First-principles data

We ran ωB97X-D3(BJ) on the homogeneous gas-phase silylation step B(CH3)3 + Si2H6 → CH3B(CH3)SiH3 + SiH3CH3 and found that its first reactant's reacting B–C bond length is 1.58 Å, its Mayer bond order of the reacting B-C bond in the first reactant is 1.19, its net charge on the B atom in reactant 1 by Hirshfeld partitioning is 0.20 e, its Si-Si bond length (reacting bond, second reactant) is 2.33 Å, its Si–Si Mayer BO (reacting bond of reactant 2) is 0.95 and its Hirshfeld partial charge on Si at the reaction site of the second reactant is 0.2 e. When gaseous MoCl3(NMe2) (name: trichloro(dimethylamido)molybdenum) is calculated with binary-encounter-Bethe (BEB) theory on Hartree-Fock orbitals with an ωB97M-V threshold (remark: not checked against measurements; Hartree-Fock's electronic state may differ from DFT's), the peak total electron-impact ionisation cross-section is 20.3 Å² and the position of the maximum in the electron ionisation cross-section is 75 eV. When atomic Cl adsorbed on Al-terminated θ-CuAl2(001) is calculated with optB88-vdW//rev-vdW-DF2 (remark: the same calculation in rev-vdW-DF2 missed its lab check), the adsorption energy (negative values indicate binding) is -3.94 eV and the reaction energy of formation from gaseous HCl and gaseous H2 is -1.73 eV. We ran B2GP-PLYP-D3(BJ)//ωB97X-D3(BJ) on the gas-phase dissociative electron attachment e⁻ + GaMe2Br → GaMe2 + Br⁻ (remark: not checked against measurements) and found that its thermodynamic energy threshold E_thr at 0 K is 0.90 eV. When the initial uptake of tetrakis(dimethylamido)molybdenum after the inhibitor acetylacetone (enol) (100 Pa; a layer with a one-molecule gap in each cell wherever it stays) on bare Mo(110) versus amorphous Si3N4 with 4.3 NH2 and 4.3 NH per nm² (precursor at 10 Pa) is calculated with transition-state theory on r2SCAN+rVV10 (no better than guessing on published processes) (remark: this method missed its lab check on sticking probabilities; first steps on ideal surfaces, not a film's selectivity; one patch of a glass that a learned potential made; the reference surface relaxed to a lower form; the slab has a lower form; this approach missed its lab check on selectivity; uptake on Mo(110) may be too high), the log10 of the relative uptake rate on Mo(110) versus Si3N4 at 150 °C is -4.1, the log10 of the relative uptake rate on Mo(110) versus Si3N4 at 250 °C is -3.8 and the log10 of the relative uptake rate on Mo(110) versus Si3N4 at 350 °C is -3.6. When the C + Nb system (two neutral atoms in free space) (spin treatment: unrestricted, state: lowest found) is calculated with scalar-relativistic Hartree-Fock (remark: unlike r2SCAN's), the 2M_S at R = 1 Å is 3. We ran DFT-r2SCAN on 3C-SiC (space group F-43m) doped with 1.5×10²¹ cm⁻³ N occupying 3.12% of the Si sites (periodic impurity array (q = 0), undoped r2SCAN latt. params., site sym. 3m, w/o SOC) (remark: not checked against measurements) and found that its spin-down (minority) shift on doping of the lowest branch of the split conduction band edge is -0.015 eV, its spectral weight carried by the lowest level split from the bottom of the conduction band, for minority spin is 24 %, its shift of the second-lowest minority-spin CBM-derived level upon doping is 0.144 eV and its spectral weight of the second-lowest-energy component of the split conduction band minimum in the minority-spin channel is 65 %. When the reaction HF(g) → HF(surface, split or whole) on HF-dosed m-HfO2(-111), initially clean, at an uptake of 6.9 HF nm⁻² (surface area of 1.31 nm² per cell) is calculated with RPBE//r2SCAN+rVV10 (remark: not checked against measurements; a rebuilt layer, which a real surface needn't reach), the ΔEr averaged over coverage from 0 to this value is -1.22 eV and the mean ΔE_rxn from 5.3 nm⁻² up to this coverage is -0.98 eV. We ran optB86b-vdW on the WSSe/WSe2 heterobilayer with AbA BcB stacking (top layer Se-W-S from the bottom up) (stacking listed bottom to top, anions in uppercase, layers strained to a common in-plane lattice constant) (remark: not checked against measurements) and found that its electrostatic potential step Δφ across the slab (vacuum above minus below) is -760.1 mV, its in-plane rigid-layer mode frequency is 14.7 cm^-1 and its rigid-layer LBM frequency is 25.6 cm^-1. When decohesion at a (111) layer of nitrogen atoms substituting for silicon in Si in Fd-3m (1.95 N atoms/nm² (1 per 4 primitive surface cells), charge-neutral supercell, cleaved between atomic layers 2.36 Å apart) is calculated with HSE06 on r2SCAN geometries (remark: not checked against measurements; may depend on the slab's thickness; less certain, as the guest may lift the face's reconstruction), the change in relaxed cleavage energy per nitrogen atom (energy of segregation from the crystal to the cleaved surface, negative means embrittlement) is -1.64 eV, the relative change in relaxed W_sep vs. the pure crystal is -16.8 % and the Griffith work of fracture after relaxation (both fracture surfaces together) is 2.55 J/m². We ran transition-state theory on optB88-vdW//r2SCAN+rVV10 on the reaction O-H* + Mo(PhEt)2 → O-Mo(PhEt)(PhEt·H)* (Mo(PhEt)2 = bis(ethylbenzene)molybdenum) at a full inhibitor layer of acetylacetone (enol) (bound by Hacac + OH* → C5H7O2* + H2O; 3.6 per nm²) on a-Al2O3 slab with 7.2 surface OH per nm² (surface cell area 1.11 nm², p = 10 Pa) (remark: not checked against measurements; a higher saddle may lie on the way; crowded by its periodic images; one patch of a glass that a learned potential made; the product can fall back, so it assumes a further step that takes 1 s; the slab has a lower form; with estimated vibrations) and found that its log₁₀ of the net reaction rate per surface site (s⁻¹) at 150 °C, side reactions ignored is -45.0, its log₁₀ of the net reaction rate per surface site (s⁻¹) at 250 °C, side reactions ignored is -37.5 and its log₁₀ of the net reaction rate per surface site (s⁻¹) at 350 °C, side reactions ignored is -34.0. When gaseous CrOF⁻ (quintet, anion of: fluorooxochromium) is calculated with ωB97X-D3(BJ), the R_Cr–O is 1.654 Å, the R_Cr–F is 1.877 Å and the ∠F–Cr–O is 137 deg. When the gas-phase dissociative ionization e⁻ + FCN → CF⁺ + N + 2 e⁻ (parent molecule: cyanogen fluoride) is calculated with r2SCAN-D4//ωB97X-D3(BJ), the thermodynamic energy threshold E_thr at 0 K is 16.58 eV. When Y- and F-doped o-Hf0.5Zr0.5O2 (Pca2₁), Y on 6.25% of cation sites and F on 3.12% of anion sites (zero stress, single Hf15Zr15Y2O62F2 SQS, single domain, axis 1 ∥ long axis, axis 3 ∥ P (fluorite reference)) is calculated with DFT-HSE06 (remark: not checked against measurements), the elastic constant C44 is 91 GPa, the elastic constant C55 is 82 GPa and the elastic constant C66 is 121 GPa. We ran HSE06 on r2SCAN geometries on the T2 (I3) stacking fault on (0001) in ZnO in P63mc and found that its potential energy offset for electrons across the fault, cation-face side minus anion-face side is -0.186 eV. When Cl on O's site in a stack of amorphous Al2O3 between W(110) electrodes with 6.2 more O per nm² (1.8 Å from the electrode's outer plane at interface 1, at a site bonded to 1 Al + 3 W, 8.8×10¹³ per cm²) is calculated with DFT-r2SCAN (remark: one site in one model; the defect moves or rebonds away from this site; includes a wider rearrangement of the stack; not checked against measurements), the formation energy with the electron reservoir at the electrode Fermi level and Cl2 and O2 molecules as the atomic reservoirs is 3.56 eV. When a surface O atom (bonded to 3 Zr, and to C of the adsorbate; 0.9 Å below the adsorbate-free surface's top heavy atom) beside intact adsorbed HCOOH on hydroxylated monoclinic ZrO2(-111), with 4.5 bridging OH per nm² (coverage 0.75 per nm²) is calculated with r2SCAN+rVV10 (remark: at best metastable, as a reacted form is lower; a bond of the surface opens), the shortest O–Zr bond is 2.25 Å, the largest bonded O–Zr distance is 2.51 Å and the r(O_surf–C_ads) is 1.44 Å. When Te_S in free-standing monolayer 1T-SnS2 is calculated with DFT-HSE06 (remark: not checked against measurements), the E_f^0 referenced to solid tellurium and α-sulfur is 0.70 eV. We ran PW6B95-D3(BJ)//ωB97X-D3(BJ) on the product complex of the gas-phase protolysis RuCp2 + HI → RuCpI + CpH (multiplicity: singlet) (remark: not checked against measurements) and found that its 298 K enthalpy referenced to the isolated reactants is 17.7 kJ mol⁻¹. We ran LC-ωPBE on Si DB with Si_2O backbonding near the SiO2/Si(001) interface (1.2 Å into the Si from interface 1, total charge 0, reaction: Si• + H2 → Si-H + H) (remark: one path at one site in one model; the released atom ends up bonded, not free; the same calculation in HSE06 missed its lab check) and found that its energy change from the isolated neutral dangling bond and gaseous H2 to the initial state is 0.11 eV, its TS energy referenced to the separated reactants, neutral dangling bond and gas-phase H2 is 1.01 eV, its final-state energy, EFS, with the bare neutral dangling bond and H2 in the gas phase as the energy zero is -0.41 eV and its reaction energy from isolated reactants to isolated products is 0.79 eV. We ran PBEsol ΔSCF on r2SCAN+rVV10 geometries on a C atom (bonded to 3 H and O) of intact adsorbed SiMe3(OMe) on dried amorphous SiO2, with strained, exposed Si and 1.4 free OH per nm² (coverage 0.69 per nm²) (remark: its lab check passed, but had no case like this; one small patch, and a learned potential made the glass; the surface is metastable, as it has a lower form) and found that its C 1s BE (vs. E_vac of the adsorbate-free surface, one-point calibration to experiment) is 293.05 eV. We ran r2SCAN on r2SCAN+rVV10 geometries on a surface N atom (bonded to 2 H and Si, and to Al of the adsorbate; donating an H bond to N; level with the adsorbate-free surface's top heavy atom; one of 2 alike) beside the adsorbed product of the step N-AlEt2* + NH3 → N-AlEt(NH2)* + C2H6 (earlier: AlEt3 monomer binds at N-H and loses Et as C2H6) on (0001) face of beta-Si3N4 bearing 6.0 NH2 and 6.0 NH species per square nanometre (coverage 0.67 × 10¹⁴ cm⁻²) (remark: the product may have lower forms) and found that its Bader effective charge of nitrogen in the ground state is -1.66 e, its final-state Bader charge of N, including the core-hole charge is -1.47 e and its initial-state N 1s CLS range over like atoms (max − min) is 0.21 eV. We ran DFT-r2SCAN on an O atom (bonded to 3 In and 1 Ga; 3.83 Å from the defect) at interstitial H (charge +1; as a hydroxyl; nearest metals Zn at 2.3 Å, Ga at 2.4 Å, Zn at 2.7 Å, In at 2.8 Å and Ga at 2.9 Å) in amorphous In-Ga-Zn oxide (In:Ga:Zn = 3:1:2) (remark: not checked against measurements; a learned potential made the glass; without the cell's charged background, about 0.2 eV higher per unit of positive charge; with the core hole its sign may differ) and found that its initial-state O 1s core-level binding energy shift relative to the O average in the defect-free film is 0.57 eV and its initial-state O 1s core-level binding energy shift relative to the same atom in the defect-free structure is 0.07 eV. When the Ru(C6H6)(chd)/purge/N2H4/purge cycle for thermal Ru ALD on Ru(0001) (doses: 10 Pa for 2 s then 100 Pa for 10 s, with 5 s purges, chd: 1,3-cyclohexadiene) is calculated with a mean-field microkinetic model on RPBE//rev-vdW-DF2 (worse than guessing on published processes) (remark: this model missed its lab check; the model has no sink for the precursor's carbon, so any that stays limits growth; no growth of Ru; that may be false, as this functional puts deposition too far uphill), the net Ru GPC at 100 °C is 0.00 atoms/nm², the net Ru GPC at 200 °C is 0.00 atoms/nm², the net Ru GPC at 300 °C is 0.00 atoms/nm² and the net Ru GPC at 400 °C is 0.00 atoms/nm². We ran RPBE on r2SCAN+rVV10 geometries on a shorted KNbO3 FeCAP (P4mm phase, (001) orientation) with SrO-terminated SrNbO3(001) on both sides (17-cation-layer film, NbO2 termination, SrNbO3 (cubic perovskite) strained to the film lattice, abrupt monodomain model) (remark: the same calculation in HSE06 missed its lab check; sensitive to the k-mesh; carriers spilled into the film in r2SCAN+rVV10, so barriers and fields reflect a pinned band edge, not the interface; rough, as the potential in the film isn't linear) and found that its EC − EF at the interface that the polarisation points away from is -0.50 eV, its electron Schottky barrier height with polarization pointing toward the interface is -0.40 eV, its hole barrier height for polarization directed away from the interface is 2.12 eV and its Φp (P pointing toward the interface) is 2.02 eV. We ran HSE06 on r2SCAN geometries on an O atom (bonded to 4 Zn; 3.58 Å from the defect) at an O vacancy holding two H (charge +2; as one H on metal and a hydroxyl; the missing O was bonded to 1 In and 3 Zn; nearest metals Zn at 1.9 Å, Zn at 2.2 Å, In at 2.3 Å, Zn at 2.8 Å and Zn at 3.1 Å) in amorphous oxide of In and Zn in the atomic ratio 1:5 (remark: such values missed their lab check; a learned potential made the glass) and found that its NQCC C_Q for ¹⁷O is -3.09 MHz. We ran r2SCAN+rVV10//rev-vdW-DF2 on the reaction AlH3(N(CH3)3)* → AlH2(N(CH3)3)* + H* on Al/Sc-terminated Al3Sc(111) precovered with 6.9 Cl per nm² (in-plane cell area 1.16 nm²) (remark: the same calculation in rev-vdW-DF2 missed its lab check on clean surfaces' barriers; an adsorbed state may be short-lived; it may split as it lands) and found that its activation energy from the adsorbed reactant is 0.29 eV. When a Zn atom (bonded to 5 O; to 4 O without the defect; 2.47 Å from the defect) at interstitial H (charge -1; as a hydroxyl; nearest metals Ga at 2.4 Å, Ga at 2.4 Å, Zn at 2.5 Å, In at 3.1 Å and In at 3.2 Å) in a-InGaZnO4 (cooling rate 3 K/ps) is calculated with HSE06 on r2SCAN geometries (remark: such values missed their lab check; a learned potential made the glass; metals trap two of the electrons, and in HSE06 such forms are almost never as stable as charge +1; includes a lasting rearrangement of the glass), the ⁶⁷Zn quadrupole coupling C_Q (eQV_zz/h) is 15.8 MHz. When P adlayer on the Mo(110) surface (in-plane cell area 1.12 nm²) is calculated with rev-vdW-DF2, the work function for an areal density of 14.3 adsorbates per nm² is 5.19 eV, the mean Bader charge per adsorbate at 14.3 per nm² is -0.33 e, the work function for an areal density of 15.2 adsorbates per nm² is 4.95 eV and the mean Bader charge per adsorbate at 15.2 per nm² is -0.30 e. We ran ωB97M-V/SMD//B3LYP-D4 with no outer waters on the monocation [Rh(OH)2(H2O)4]⁺ in water solution (octahedral, spin multiplicity 1) and found that its HOMO energy is -9.577 eV, its LUMO energy level (E_LUMO, potentially a diffuse state) is 0.430 eV, its Gibbs energy of solvation in a continuum solvent is -360.8 kJ mol⁻¹ and its dipole moment (origin at the center of mass) is 6.80 D. We ran r2SCAN+rVV10 on Hf-substituted wurtzite Al0.75Sc0.25N (cation-site fraction 12.5%) with compensating cation vacancies (cation-site fraction 4.17%) (zero stress, one Al28Sc12Hf6N48 special quasirandom structure (SQS)) and found that its static dielectric constant perpendicular to c at fixed strain is 9.92 and its c-axis static dielectric constant, strain-clamped is 17.15. When a C atom (bonded to H and 2 C, and to W of the surface; C-C 1.43 to 1.47 Å, C-surface W 2.20 Å; one of 3 alike) of intact adsorbed benzene on bare W(110) surface (coverage 0.88 × 10¹⁴ cm⁻²) is calculated with r2SCAN on r2SCAN+rVV10 geometries, the Bader effective charge of carbon in the ground state is -0.20 e, the final-state Bader charge of C, including the core-hole charge is -1.29 e and the core-hole-induced increase in the adsorbate's Bader electron count (overestimates CT) is 0.85.